DFT results

HSE gives MgSiPBi (I212121) a theoretical minimum direct band gap of 0.833 eV.

HSE predicts that the lanthanum copper indium oxide LaCu2InO4 (P-3m1, trigonal) has a theoretical minimum direct band gap of 2.378 eV.

GGA-PBEsol gives the lithium lead bromide Li2PbBr4 (C2/m, monoclinic) a theoretical minimum direct band gap of 3.076 eV.

HSE gives the barium copper hafnium sulfide BaCu2HfS4 (I222, orthorhombic) (+2.4% uniaxial strain along [100], other dimensions held) a theoretical minimum direct band gap of 2.538 eV.

GGA-PBEsol predicts that the magnesium zinc cadmium sulfide Mg4ZnCdS6 (C2/m, monoclinic) (at 5 GPa) has a theoretical minimum direct band gap of 1.645 eV.

HSE predicts that tilasite (CaMgAsO4F) has a theoretical minimum direct band gap of 6.327 eV.

GW (G0W0@HSE06) gives CsKH2S2 (Pm, monoclinic) (+2% biaxial strain in the (100) plane) a theoretical minimum direct band gap of 5.715 eV.

HISS predicts that BaSiF6 (Fm-3m, cubic) has a theoretical minimum direct band gap of 10.15 eV.

HSE gives MgHg2Se2Te (Imm2) a theoretical minimum direct band gap of 0.840 eV.

MN12-SX predicts that Pb2LaNbO6 (I4/m) (on the lattice of Ba2LaNbO6) has a theoretical minimum direct band gap of 3.118 eV.

r2SCAN+D3(BJ) gives Sn5PbAs6 (Cm) (remark: doubtful: the gap is so narrow that the bands may be crossed or inverted) a theoretical minimum direct band gap of 0.135 eV.

GGA-PBEsol gives the zinc tantalum oxide ZnTa2O6 (P42/mnm, tetragonal) (+3% uniaxial strain along [001]) a theoretical minimum direct band gap of 2.676 eV. When unstrained ZnTa2O6 (Pbcn) is measured, the band gap is 4.36 eV.

PBEsol+D3(BJ) gives the lithium copper gallium fluoride Li2CuGaF6 (C2/m, monoclinic) a theoretical minimum direct band gap of 2.607 eV.

ωB97X gives GeSi2 (P-3m1, trigonal) (at 0.5 GPa) a theoretical minimum direct band gap of 6.189 eV.

LDA gives Ga6As5Sb (P-4m2, tetragonal) (on the lattice of Al6As5Sb) a theoretical minimum direct band gap of 0.151 eV.

r2SCAN0+SOC gives Sn3PtS6Se2 (P3m1, trigonal) a theoretical minimum direct band gap of 2.888 eV.

BEEF-vdW gives Ga2BiAsO8 (Cmmm, orthorhombic) (remark: doubtful: the gap is so narrow that the bands may be crossed or inverted) a theoretical minimum direct band gap of 0.472 eV.

EV93 gives the cadmium oxide CdO2 (Pa-3, cubic) (on the lattice of MgO2) a theoretical minimum direct band gap of 2.532 eV.

GGA-PBEsol predicts that the sodium beryllium antimonide NaBeSb (P63/mmc, hexagonal) has a theoretical minimum direct band gap of 1.567 eV.

LMBJ gives post-perovskite CaSnO3 (-1% uniaxial strain along [100]) a theoretical minimum direct band gap of 4.808 eV.

evGW0@r2SCAN predicts that tetragonal BaO2 (I4/mmm, tetragonal) has a theoretical minimum direct band gap of 4.255 eV.

sX-LDA predicts that CdLu2SiO6 (R-3, rhombohedral) has a theoretical minimum direct band gap of 5.099 eV.

DD-PBE0 gives H5NF2 (Imm2) a theoretical minimum direct band gap of 13.13 eV.

HSE predicts that CdHg2ZnTeS3 (Amm2, orthorhombic) (+6.75% shear strain between [010] and [001]) has a theoretical minimum direct band gap of 0.859 eV, a ΔE vs. the undeformed cell of 11.22 meV per atom and a shear stress τ of 2.003 GPa.

HSE gives AuPO4 (C2/c, monoclinic) a theoretical minimum direct band gap of 3.504 eV.

HSE gives BeCN2 (I-4m2, tetragonal) (+2% uniaxial strain along [001], other dimensions held) a theoretical minimum direct band gap of 5.314 eV.

PBEsol0 gives the lanthanum yttrium oxide LaYO4 (P1, triclinic) (+3% biaxial strain in the (010) plane) a theoretical minimum direct band gap of 5.509 eV, a ΔE vs. the undeformed cell of 14.45 meV per atom and an average in-plane normal stress (+ tensile, − compressive) of 5.354 GPa.

PBEsol+D3(BJ) predicts that Cu2B2S3Se (C2, monoclinic) (-1% biaxial strain in the (001) plane) has a theoretical minimum direct band gap of 1.640 eV.

WC predicts that wurtzite MgSe (P63mc) has a theoretical minimum direct band gap of 2.521 eV. As measured, MgSe (zinc blende, F-43m) has a band gap of 4.05 eV (300 K).

HSE predicts that RuPSe (P21/c, monoclinic) (on the lattice of RuAsSe) has a theoretical minimum direct band gap of 1.382 eV.

TASK predicts that thortveitite-type Mg2P2O7 has a theoretical minimum direct band gap of 8.640 eV.

r²SCAN gives RbLi2BN2 (I4/mmm, tetragonal) (on the lattice of KLi2BN2) a theoretical minimum direct band gap of 4.316 eV.